Computed values

Q: What does r2SCAN give for rhombohedral lithium scandate(10-17) (R-3m)?
A: The surface energy is 1.0 J/m².

Task: estimate the r2SCAN result for rhombohedral yttrium oxide (R-3).
Answer: net moment 0.0 μB per atom

Task: estimate the r2SCAN result for monoclinic In7V8WO32 (C2/m).
Answer: density 4.89 g/cm³, energy above competing phases 45 meV/atom and cohesive energy 5.45 eV/atom

Task: estimate the HSE06 result for Cu2GaAlSe4 (I-4).
Answer: complexity factor of the holes in HSE06 0.9, hole mass in HSE06, in the lightest direction 0.55 mₑ, hole mass in HSE06, in the heaviest direction 0.85 mₑ, least vertical distance from the holes' band to the next, near its edge, in HSE06 0.06 eV, assured complexity factor of the holes in HSE06 0.9 and assured density-of-states mass of the holes in HSE06 0.67 mₑ